Computed values

| formula | method | remark | activation energy E_a (reference: reactants adsorbed separately) [eV] |
|---|---|---|---|
| the reaction CH3C(C)CH2* + O* → CH3C(C)CH* + OH* on Ru(0001) | RPBE//rev-vdW-DF2 | - | 1.49 |
| reaction MoHCp(CO)3* + O* → MoH(CO)3* + cyclo[CH(O)CHCHCHCH]* on Mo(110) | optB88-vdW//rev-vdW-DF2 | the same calculation in rev-vdW-DF2 missed its lab check; only an estimate, as no saddle converged | 3.14 |
| cyclo[CCCH2CHCHCHCH2CH]* + O* → cyclo[CCCH2CHCHCCH2CH]* + OH* on Rh(211) | rev-vdW-DF2 | this method missed its lab check | 2.01 |